compound & case & functional & remark & result \\
\hline
amorphous HfO2 with 6.7 OH per nm² & C atom (bonded to 3 H and N) of intact adsorbed HNEtMe, coverage 0.84 per nm² & r²SCAN+rVV10 & one small patch, and a learned potential made the glass & min. C-H bond distance 1.09 Å; max. C-H bond distance 1.10 Å; C-N bond distance 1.47 Å; z coordinate relative to the highest non-hydrogen atom of the slab without adsorbate -1.2 Å \\
freestanding Hf₀.₅Zr₀.₅O₂ membrane with (010) faces and 7 cation layers, derived from the polar oIII polymorph (Pca2_1) & spontaneous polarization along c, Hf/Zr/Hf/Zr plane sequence, bare slab & r²SCAN+rVV10 & not checked against measurements & surface formation energy (mean of both faces) 2.2 J/m2; energy difference E − E_m (m: bulk monoclinic P21/c phase) 569.4 meV per cation; absolute vacuum-level difference between the two surfaces 0.17 eV \\
reaction Ir(CH2CHCHCH2)Cp(g) + 2/11 (CH3)3CNH2(g) → Ir(s) + CpH(g) + 25/22 CH2CHCHCH2(g) + 2/11 HCN(g) & - & CCSD(T) with measured sublimation enthalpies & - & Δ_rH(298 K) 0.59 eV \\
second transition state of the H₃PO₄ wet etch step cutting the Nb-N bond of NbO(OH)₂-NHNbO(OH)₂, a cluster standing in for the oxidised surface of niobium nitride & 3 further explicit waters, etchant at 1 mol/L, a path on which the metal first binds the new group; at this point: H transfer & B3LYP-D4/C-PCM & - & imaginary frequency (absolute value) 619 cm-1 \\